Simulation summary

the oxygen vacancy near the interface between Al2O3 and As-terminated GaAs(001) (in amorphous Al2O3, 2.5 Å from interface 1, where the upper (001) face of GaAs, terminated by As, meets Al2O3, with 3 bonds to Al) was studied in TASK (remark: one site in one model; one charge is only metastable; the same calculation in HSE06 missed its lab check), where its ε(+1/0) − E_VBM, GaAs equals -0.90 eV.